{"compound": "GaP", "space_group": "F-43m", "system": "recoiling P atom, bonded to 4 Ga, 144-atom cell at 0 K, kicked along [-0.08 -1 -0.75], 33° from pointing at a bonded neighbour, on a line that passes 0.6 Å from the P atom 3.8 Å ahead, one trajectory after a recoil of 20.6 eV", "method": "r²SCAN molecular dynamics", "final number of gallium vacancies (V_Ga)": 0.00, "final number of phosphorus vacancies (V_P)": 1, "number of surviving interstitials, off-site atoms and antisites": 2, "N_repl (same-species replacements)": 0.00, "final PKA displacement [Å]": 5.5}